(211) ReTeSe surface in F-43m, cubic
functional: r2SCAN meta-GGA
remark: may be polar
surface energy per unit area: 0.8 J/m2

(011) ScZnKS3 surface in Cmcm, orthorhombic
functional: r2SCAN meta-GGA
surface energy per unit area: 0.5 J/m2

(001) AlHf2 surface in I4/mcm, tetragonal
functional: r2SCAN meta-GGA
surface energy per unit area: 2.1 J/m2

(112) Al4Ru3Li surface in Pmmm, orthorhombic
functional: r2SCAN meta-GGA
surface energy per unit area: 2.0 J/m2

(10-1) AgAsO3 surface in P-1, triclinic
functional: r2SCAN meta-GGA
surface energy per unit area: 0.3 J/m2

(101) SnZn7Tl24Cl40 surface in I-4m2, tetragonal
functional: r2SCAN meta-GGA
surface energy per unit area: 0.2 J/m2

Rb3Pt4Tl4 in I-43m, (211) surface
functional: RPBE
surface energy per unit area: 0.2 J/m2

(010) IrRhO4 surface in Cmmm, orthorhombic
functional: r2SCAN meta-GGA
surface energy per unit area: 1.4 J/m2

(0001) 4H-CdBr2 surface
functional: r2SCAN+rVV10
surface energy per unit area: 0.1 J/m2

(101) Ti3CO surface in C2/c, monoclinic
functional: r2SCAN meta-GGA
surface energy per unit area: 1.7 J/m2

(103) Sn8Zn7CuAs16 surface in I-4, tetragonal
functional: r2SCAN meta-GGA
surface energy per unit area: 0.8 J/m2

β-FeB in Pnma, (211) surface
functional: r2SCAN meta-GGA
surface energy per unit area: 2.4 J/m2

(10-11) D024 Pd3Ti surface in P6_3/mmc, hexagonal
functional: r2SCAN meta-GGA
surface energy per unit area: 2.0 J/m2

(021) In15ScSb16 surface in Cm, monoclinic
functional: r2SCAN+rVV10
surface energy per unit area: 0.5 J/m2

(111) Be4PtMg surface in F-43m, cubic
functional: r2SCAN meta-GGA
surface energy per unit area: 2.1 J/m2

Ag16BiIn7B8S32 in I-4, (211) surface
functional: r2SCAN meta-GGA
surface energy per unit area: 0.4 J/m2

(10-10) ZnIrTi surface in P6_3/mmc, hexagonal
functional: r2SCAN meta-GGA
surface energy per unit area: 1.8 J/m2

(11-1) RuMnBa2O6 surface in C2/m, monoclinic
functional: r2SCAN meta-GGA
surface energy per unit area: 0.9 J/m2

(100) SnTe surface in Pnma, orthorhombic
functional: r2SCAN+rVV10
surface energy per unit area: 0.2 J/m2

(11-3) TiMgLa2O6 surface in P2_1/c, monoclinic
functional: r2SCAN meta-GGA
remark: perhaps lowered by a distortion
surface energy per unit area: 1.2 J/m2

(10-3) SO3 surface in P2_1/c, monoclinic
functional: r2SCAN+rVV10
surface energy per unit area: 0.1 J/m2

(11-20) Au6Pd surface in R-3m, rhombohedral
functional: DFT (PBEsol)
surface energy per unit area: 1.2 J/m2

(110) Zn3CdSe4 surface in Pmn2_1, orthorhombic
functional: r2SCAN+rVV10
surface energy per unit area: 0.5 J/m2

(031) InZnGeAs3 surface in C222_1, orthorhombic
functional: r2SCAN meta-GGA
surface energy per unit area: 0.7 J/m2

(310) Be4CdTe5 surface in I-4, tetragonal
functional: r2SCAN meta-GGA
surface energy per unit area: 0.5 J/m2

(001) CuAu-type InCuS2 surface
functional: r2SCAN+rVV10
remark: may be polar
surface energy per unit area: 1.3 J/m2

(001) MgSeO3 surface in Pnma, orthorhombic
functional: r2SCAN+rVV10
surface energy per unit area: 0.5 J/m2

epsilon-Cu3Sn in Pmmn, (121) surface
functional: r2SCAN meta-GGA
surface energy per unit area: 1.1 J/m2

(10-12) Pt3Y7 surface in P6_3mc, hexagonal
functional: r2SCAN meta-GGA
surface energy per unit area: 1.1 J/m2

(0001) Ga15Mg2Sr2 surface in R-3m, rhombohedral
functional: r2SCAN meta-GGA
surface energy per unit area: 0.5 J/m2

(10-11) AlNb3C2 surface in P6_3/mmc, hexagonal
functional: r2SCAN meta-GGA
surface energy per unit area: 2.4 J/m2

(11-1) Nb7Ti4Zn4Pb16SbO48 surface in Cm, monoclinic
functional: r2SCAN meta-GGA
surface energy per unit area: 1.0 J/m2